Simulation summary

Compound; Space group; System; Method; Remark; Result
intermetallic AgAl₃; R3̄m; (010) surface plane, 7.2 Å film; GGA-PBEsol; -; "average nearest-neighbor distance 2.748 Å; slab thickness between the outermost nuclei 5.689 Å; shortest interatomic distance d_min 2.727 Å"
InCu₂Sb (indium copper antimonide); P6̄m2; (112̄0) surface plane, 12.6 Å film; GGA-PBE; -; "average nearest-neighbor distance 2.608 Å; slab thickness between the outermost nuclei 10.41 Å; shortest interatomic distance d_min 2.500 Å"
beta-manganese(IV) oxide; P4₂/mnm; (001) surface plane, 7.2 Å film; GGA-PBE; not the ground state; "average nearest-neighbor distance 1.836 Å; slab thickness between the outermost nuclei 5.835 Å; shortest interatomic distance d_min 1.797 Å"
LaTeF; P4/nmm; (100) surface plane, 4.3 Å film; GGA-PBEsol; -; "average nearest-neighbor distance 2.697 Å; slab thickness between the outermost nuclei 3.685 Å; shortest interatomic distance d_min 2.494 Å"
orthorhombic nickel monogermanide; Pnma; (010) surface plane, 7.0 Å film; GGA-PBE; -; "average nearest-neighbor distance 2.347 Å; slab thickness between the outermost nuclei 5.221 Å; shortest interatomic distance d_min 2.333 Å"
Si₂CGe; Pmn2₁; (100) surface plane, 6.7 Å film; DFT-LDA; -; "average nearest-neighbor distance 1.966 Å; slab thickness between the outermost nuclei 6.155 Å; shortest interatomic distance d_min 1.795 Å"
Cs₂PtI₆ (cesium hexaiodoplatinate(IV)); Fm3̄m; (111) surface plane, 19.5 Å film; r²SCAN; -; "average nearest-neighbor distance 2.999 Å; slab thickness between the outermost nuclei 16.51 Å; shortest interatomic distance d_min 2.698 Å"
Ta₃Ge₄Si₂; C222; (001) surface plane, 13.4 Å film; GGA-PBEsol; -; "average nearest-neighbor distance 2.613 Å; slab thickness between the outermost nuclei 11.45 Å; shortest interatomic distance d_min 2.520 Å"
SnGeSeTe; R3m; (010) surface plane, 8.4 Å film; GGA-PBEsol; -; "average nearest-neighbor distance 2.678 Å; slab thickness between the outermost nuclei 6.445 Å; shortest interatomic distance d_min 2.583 Å"
Zr3Ru3VSi2; P-62m; (10-10) surface, 22.9 Å film; GGA-PBE; -; "average nearest-neighbor distance 2.598 Å; slab thickness between the outermost nuclei 21.87 Å; shortest interatomic distance d_min 2.483 Å"
TiMoN₂ (titanium molybdenum nitride); P6̄m2; (112̄0) surface plane, 5.7 Å film; GGA-PBE; -; "average nearest-neighbor distance 2.047 Å; slab thickness between the outermost nuclei 4.202 Å; shortest interatomic distance d_min 1.984 Å"
Fe2As; P4/nmm; (100) surface, 8.9 Å film; GGA-PBEsol; -; "average nearest-neighbor distance 2.377 Å; slab thickness between the outermost nuclei 7.915 Å; shortest interatomic distance d_min 2.305 Å"
SrCaSi; Pnma; (001) surface, 9.1 Å film; GGA-PBE; -; "average nearest-neighbor distance 3.038 Å; slab thickness between the outermost nuclei 7.673 Å; shortest interatomic distance d_min 2.969 Å"
intermetallic Ru₂IrAg; Pmmm; (110) surface plane, 8.9 Å film; GGA-PBE; -; "average nearest-neighbor distance 2.624 Å; slab thickness between the outermost nuclei 7.224 Å; shortest interatomic distance d_min 2.530 Å"
chalcopyrite lithium indium ditelluride; -; (110) surface plane, 13.8 Å film; GGA-PBE; -; "average nearest-neighbor distance 2.762 Å; slab thickness between the outermost nuclei 12.26 Å; shortest interatomic distance d_min 2.674 Å"
intermetallic MnFe₂Co; P4mm; (110) surface plane, 8.0 Å film; GGA-PBE; -; "average nearest-neighbor distance 2.418 Å; slab thickness between the outermost nuclei 6.144 Å; shortest interatomic distance d_min 2.373 Å"
anti-rutile dititanium nitride; -; (001) surface plane, 4.6 Å film; GGA-PBE; -; "average nearest-neighbor distance 1.966 Å; slab thickness between the outermost nuclei 3.106 Å; shortest interatomic distance d_min 1.911 Å"
Li5Sn2; R-3m; (0001) surface, 13.2 Å film; GGA-PBE; -; "average nearest-neighbor distance 2.818 Å; slab thickness between the outermost nuclei 12.49 Å; shortest interatomic distance d_min 2.778 Å"
GeSiO₄; Pmn2₁; (100) surface plane, 8.4 Å film; GGA-PBEsol; -; "average nearest-neighbor distance 1.753 Å; slab thickness between the outermost nuclei 7.545 Å; shortest interatomic distance d_min 1.659 Å"
chalcopyrite CuGaSe2; I-42d; (110) surface, 9.9 Å film; GGA-PBEsol; -; "average nearest-neighbor distance 2.371 Å; slab thickness between the outermost nuclei 8.700 Å; shortest interatomic distance d_min 2.310 Å"
AlBN₂; P3m1; (112̄0) surface plane, 7.1 Å film; GGA-PBEsol; -; "average nearest-neighbor distance 1.593 Å; slab thickness between the outermost nuclei 6.006 Å; shortest interatomic distance d_min 1.437 Å"
Cu2O; Pn-3m; (111) surface, 7.5 Å film; GGA-PBE; -; "average nearest-neighbor distance 1.869 Å; slab thickness between the outermost nuclei 6.301 Å; shortest interatomic distance d_min 1.850 Å"
ScAlN2; I41/amd; (001) surface, 6.3 Å film; GGA-PBEsol; -; "average nearest-neighbor distance 2.048 Å; slab thickness between the outermost nuclei 4.356 Å; shortest interatomic distance d_min 1.925 Å"
BiSbSe₂Te; R3m; 2D form, 1 layer; PBE+D3(BJ); -; "average nearest-neighbor distance 2.899 Å; vertical height h between the lowest and highest atoms 7.254 Å; unit-cell parameter a 4.142 Å"